DFT-r2SCAN run on W3CrB3 (Cmcm) finished: theoretical band-gap energy = 0.00 eV
DFT-r2SCAN run on Sr2YSbO6 (P21/c) finished: net magnetization = 0.00 μ_B/atom
DFT-r2SCAN run on MgMn₆P₄ (P-6m2) finished: G-modulus = 87 GPa, Young's modulus = 210 GPa
r2SCAN+D4 run on C₁₂TeF₁₀ (P2₁) finished: G-modulus = 4 GPa, Young's modulus = 11 GPa
DFT-r2SCAN run on LiAsTeO₆ (P-31c) finished: D_calc = 5.05 g/cm3, formation energy with respect to competing phases = -7 meV/atom, cohesive energy = 4.01 eV per atom
DFT-r2SCAN run on Be2SeS (P-4m2) finished: D_calc = 3.40 g/cm3, formation energy with respect to competing phases = 16 meV/atom, cohesive energy = 4.33 eV per atom
PBEsol+DMFT at 600 K, paramagnetic run on ZrWN₂ (Pnma) finished: m*/m_band (DMFT) = 1.05, electronic specific heat coefficient γ per formula unit from dynamical mean-field theory = 2.9 mJ/(mol K²), DMFT instantaneous local magnetic moment = 1.646 μB, long-time local moment from DMFT = 0.06 μB, band gap of the paramagnetic state from DMFT = 0.0 eV
DFT-r2SCAN run on La₃Mn₄Sn₄ (Immm) finished: D_calc = 6.76 g/cm3, formation energy with respect to competing phases = -12 meV/atom, cohesive energy = 3.99 eV per atom, DOS at E_F = 0.49 per eV per atom
DFT-r2SCAN run on Mn₃Co₄Ga (R-3m) finished: G-modulus = 107 GPa, Young's modulus = 267 GPa
DFT-r2SCAN run on Ca₂CdN (Cmcm) finished: net magnetization = 0.00 μ_B/atom
diffusion Monte Carlo on cohesion (with LDA's fixed nodes, against r2SCAN) run on Sr₃SbBO₃ (P6₃/mmc) finished: DMC correction to E_coh = -0.10 eV per atom
derived from the RPA on the volume (on r2SCAN's orbitals) run on monoclinic AlNbO₄ (C2/m) finished: RPA mass density = 4.311 g/cm3